{"compound": "ScRu2Ga2", "space_group": "P4/mbm", "system": "neutral Sc vacancy, 30-atom cell, from the pure elements", "method": "DFT (PBEsol)", "remark": "doubtful: the cell's symmetry or starting geometry may have kept it from a lower structure", "E_form [eV]": 0.72}
{"compound": "Ga2ZnY", "space_group": "P4/mmm", "system": "Y_i (q = 0) center, supercell size: 32 atoms, reference: pure elements", "method": "r2SCAN meta-GGA", "E_form [eV]": -0.81}
{"compound": "ZnPd6Zr", "space_group": "P4/mmm", "system": "Zn_Pd (q = 0) center (site 2 of 2), supercell size: 32 atoms, reference: pure elements", "method": "DFT (PBEsol)", "E_form [eV]": -0.54}
{"compound": "InSn2AgTe4", "space_group": "P2/m", "system": "V_Ag (q = 0) center, supercell size: 32 atoms, reference: pure elements", "method": "MACE-MPA-0 (machine-learned potential)", "E_form [eV]": 0.28}
{"compound": "AlGaCu2Te4", "space_group": "I-42m", "system": "Cu_Al (q = 0) center, supercell size: 32 atoms, reference: pure elements", "method": "DFT (PBEsol)", "remark": "doubtful", "E_form [eV]": 0.88}
{"compound": "AlAg6Mg", "space_group": "P-6m2", "system": "N_i (q = 0) center, supercell size: 24 atoms, reference: pure elements", "method": "vdW-DF2", "remark": "doubtful: it includes the strain energy of another functional's geometry", "E_form [eV]": 1.54}
{"compound": "RuTaLiSi", "space_group": "F-43m", "system": "Si_Ru (q = 0) center, supercell size: 32 atoms, reference: pure elements", "method": "r2SCAN meta-GGA", "E_form [eV]": 5.70}
{"compound": "BaSbAsO6", "space_group": "P312", "system": "As_i (q = 0) center, supercell size: 27 atoms, reference: pure elements", "method": "DFT-LDA", "remark": "doubtful: it includes the strain energy of another functional's geometry", "E_form [eV]": 2.97}
{"compound": "Zn3HgCd4Se8", "space_group": "Cm", "system": "V_Cd (q = 0) center (site 4 of 4), supercell size: 32 atoms, reference: pure elements", "method": "r2SCAN meta-GGA", "E_form [eV]": 3.42}
{"compound": "Pt2BaP2", "space_group": "I4/mmm", "system": "P_i (q = 0) center, supercell size: 25 atoms, reference: pure elements", "method": "r²SCAN-L", "remark": "doubtful: it includes the strain energy of another functional's geometry", "E_form [eV]": 1.69}
{"compound": "AuYSi", "space_group": "P-6m2", "system": "V_Si (q = 0) center, supercell size: 36 atoms, reference: pure elements", "method": "HSE06 hybrid DFT", "remark": "doubtful: it includes the strain energy of another functional's geometry", "E_form [eV]": 1.91}
{"compound": "AgCa2LiCl6", "space_group": "R3", "system": "Ag_i (q = 0) center, supercell size: 30 atoms, reference: pure elements", "method": "DFT (PBEsol)", "E_form [eV]": 2.69}
{"compound": "Al2InN2P", "space_group": "Cm", "system": "P_i (q = 0) center, supercell size: 36 atoms, reference: pure elements", "method": "DFT (PBEsol)", "E_form [eV]": 3.16}
{"compound": "RuScK2O6", "space_group": "Fm-3m", "system": "V_O (q = 0) center, supercell size: 40 atoms, reference: pure elements", "method": "r2SCAN meta-GGA", "remark": "doubtful", "E_form [eV]": 1.64}
{"compound": "Ga5In3Sb8", "space_group": "P-4m2", "system": "V_In (q = 0) center (site 1 of 2), supercell size: 32 atoms, reference: pure elements", "method": "r2SCAN meta-GGA", "remark": "doubtful", "E_form [eV]": 2.04}
{"compound": "Cr5B2Ge", "space_group": "I4/mcm", "system": "V_B (q = 0) center, supercell size: 32 atoms, reference: pure elements", "method": "MS-B86bl", "remark": "doubtful: it includes the strain energy of another functional's geometry", "E_form [eV]": 2.18}
{"compound": "RuWTi2", "space_group": "P4/mmm", "system": "V_W (q = 0) center, supercell size: 32 atoms, reference: pure elements", "method": "DFT (PBEsol)", "E_form [eV]": 2.52}
{"compound": "BiAlSr2O6", "space_group": "P2_1/c", "system": "V_Bi (q = 0) center, supercell size: 40 atoms, reference: pure elements", "method": "MACE-MPA-0 (machine-learned potential)", "E_form [eV]": 7.60}
{"compound": "Ni2Fe", "space_group": "P-62m", "system": "V_Fe (q = 0) center (site 1 of 2), Fe-rich case, periodic cell with 27 atoms", "method": "MACE-MPA-0 (machine-learned potential)", "E_form [eV]": 1.44}
{"compound": "CaLa2CBi", "space_group": "P4/mmm", "system": "V_Bi (q = 0) center, supercell size: 30 atoms, reference: pure elements", "method": "MACE-MPA-0 (machine-learned potential)", "E_form [eV]": 3.75}
{"compound": "PtRhScY", "space_group": "P4mm", "system": "V_Pt (q = 0) center, supercell size: 32 atoms, reference: pure elements", "method": "r²SCAN+SOC", "E_form [eV]": 2.05}
{"compound": "Pt4HfSe10", "space_group": "P-3m1", "system": "Hf_Pt (q = 0) center (site 1 of 2), supercell size: 45 atoms, reference: pure elements", "method": "r²SCAN+D3(BJ)", "E_form [eV]": -2.46}
{"compound": "TaCu2KSe4", "space_group": "Pm", "system": "Ar_i (q = 0) center, supercell size: 32 atoms, reference: pure elements", "method": "r2SCAN meta-GGA", "E_form [eV]": 1.03}
{"compound": "Al2Mo3Ta3C4", "space_group": "P-3m1", "system": "V_Ta (q = 0) center (3-fold site), supercell size: 48 atoms, reference: pure elements", "method": "r²SCAN+SOC", "E_form [eV]": 3.05}